We ran MS-B86bl on the (001) surface of LaAs2 [P21/c] (20.3 Å film) and found that its ionization potential (IP) is 3.41 eV.
We ran r²SCAN on Ge₆Mo₂Ti [C222, No. 21] and found that its formation energy is -0.18 eV/atom.
We ran vdW-DF3-opt1 on a neutral Al vacancy (site 1 of 3) in Ca2Pt3CuAl4 [P-4m2] (30-atom cell) and found that its electronic DOS in a window of about ±0.4 eV centered on the Fermi energy is 0.474 states/eV per atom.
We ran SevenNet-l3i5 (machine-learned potential) on the (110) surface of Hf2TaIr [P4/mmm] (9.2 Å film) and found that its surface energy is 1.44 J/m^2.
When Li2BaP2 [Fmmm] is calculated with r2SCANh (remark: doubtful), the theoretical E_gap is 0.96 eV.
When a (010)-oriented Al₅Cu₂Ir₂Ni surface [Amm2, No. 38] (4.2 Å film) is calculated with r²SCAN, the electron work function is 4.87 eV.
When Te at the Se position (Te_Se) (site 4 of 4) in Mo₃Se₈Ta [P6̄m2, No. 187] (1 in 24) is calculated with SevenNet-l3i5 (machine-learned potential) (remark: doubtful: it includes the strain energy of another functional's geometry), the substitution energy is 0.64 eV.
When a neutral V interstitial in ScVP2O8 [C2/m] (36-atom cell) is calculated with HSE06, the theoretical largest E_g near the Fermi energy is 1.990 eV, the theoretical energy of the lowest unoccupied state relative to the highest occupied state is 0.195 eV, the cell spin magnetic moment is 11 μ_B and the max. atomic spin moment m_s is 2.341 μ_B.